Computed values

When a substitutional Ir impurity at the Hf site in monoclinic hafnium oxide in P21/c (charge +2, spin 3/2, about C1 symmetry, nucleus: Ir with 6 O at 1.86 to 2.01 Å, part of the defect and with the most spin) is calculated with HSE06 (remark: transition-metal guests' couplings missed their lab check; the ground state is unsure; much of the isotropic part may be the PAW potential's error; the PAW potential made test molecules' isotropic parts too large; the orbital term is left out, and may be large; the isotropic part lacks core polarization; in a test radical the isotropic part was over 25% off the all-electron value), the principal ¹⁹³Ir hyperfine value (smallest in size) is -67.7 MHz, the principal ¹⁹³Ir hyperfine value (middle in size) is -71.6 MHz and the principal ¹⁹³Ir hyperfine value (largest in size) is -73.0 MHz.
When a single antimony adatom on a bare GaN(10-10) surface is calculated with transition-state theory on HSE06//r²SCAN+rVV10 with r²SCAN+rVV10's prefactor (remark: the same calculation in r2SCAN+rVV10 missed its lab check on barriers; assumes that the spin changes freely along the path; the prefactor is assumed, and may be tenfold off), the rate per path of hopping in the second easiest direction (25 °C) is 5e-19 s⁻¹, the rate per path of hopping in the second easiest direction (100 °C) is 7.4e-13 s⁻¹, the rate per path of hopping in the second easiest direction (250 °C) is 8e-06 s⁻¹ and the rate per path of hopping in the second easiest direction (400 °C) is 0.064 s⁻¹.